Simulation summary

formula  symmetry  system  method  result  experiment
Sn  P63/mmc  -  r2SCAN  lattice parameter along the a axis 4.635 Å; unit-cell parameter c 15.20 Å; density 5.578 g cm⁻³; average distance from each atom to its closest neighbor 2.838 Å  Sn (A5, I41/amd): density = 7.3 g/cm³ (298 K)
ordered Zr0.75Ti0.25Si  Pm  -  PBEsol  lattice parameter along the a axis 5.215 Å; lattice parameter b 3.737 Å; unit-cell parameter c 6.841 Å; density 5.405 g cm⁻³; average distance from each atom to its closest neighbor 2.560 Å; ∠(a, c) of the conventional cell 90.60 degrees  -
CdSb  Pbca  +0.75% biaxial strain in the (001) plane  LDA  lattice parameter along the a axis 6.436 Å; lattice parameter b 8.219 Å; unit-cell parameter c 8.413 Å; density 6.990 g cm⁻³; average distance from each atom to its closest neighbor 2.781 Å; shortest Cd–neighbor distance in the first coordination shell 2.781 Å  CdSb (Pbca): a = 6.47 Å (300 K, on the paper's own axes); unstrained CdSb (Pbca): density = 6.92 g/cm³ (300 K)
In2Ge2O7  Fd-3m  at 1.5 GPa  PBEsol  lattice parameter along the a axis 9.743 Å; density 6.993 g cm⁻³; average distance from each atom to its closest neighbor 1.949 Å; shortest In–neighbor distance in the first coordination shell 2.110 Å; first-shell In bond distance (max.) 2.110 Å; (V − V_0)/V_0 -0.688 %  -
Pd3Ag3Sn2  Pmm2  +2% biaxial strain in the (001) plane  PBE  lattice parameter along the a axis 4.830 Å; lattice parameter b 6.045 Å; unit-cell parameter c 4.926 Å; density 10.16 g cm⁻³; average distance from each atom to its closest neighbor 2.835 Å; shortest Sn–neighbor distance in the first coordination shell 2.818 Å  -
ordered Sn0.25Si0.75  P3m1  +0.8% uniaxial strain along [11-20]  LDA  lattice parameter along the a axis 3.992 Å; unit-cell parameter c 6.624 Å; density 3.666 g cm⁻³; average distance from each atom to its closest neighbor 2.405 Å; shortest Si–neighbor distance in the first coordination shell 2.350 Å; first-shell Si bond distance (max.) 2.580 Å  -
Sr2NbSnO6  P4/mmm  at 6 GPa  PBEsol  lattice parameter along the a axis 5.670 Å; unit-cell parameter c 3.994 Å; density 6.245 g cm⁻³; average distance from each atom to its closest neighbor 2.165 Å; ⟨d⟩ from the Nb site to its 6 NNs 1.999 Å  -
ordered In0.2Ga0.6Al0.2N  Cm  -  PBE  lattice parameter along the a axis 10.84 Å; lattice parameter b 3.256 Å; unit-cell parameter c 8.006 Å; density 5.690 g cm⁻³; average distance from each atom to its closest neighbor 1.958 Å  -